formula & space group & method & result \\
\hline
Pb2CdZnSe4 & P3m1 & r2SCAN meta-GGA & reciprocal of the direction-averaged inverse hole effective mass 0.712 m₀ \\
Ru7Al3 & C2/m & r2SCAN meta-GGA & density of electronic states g(E) within roughly 0.2 eV on either side of the Fermi level 0.711 states/eV per atom \\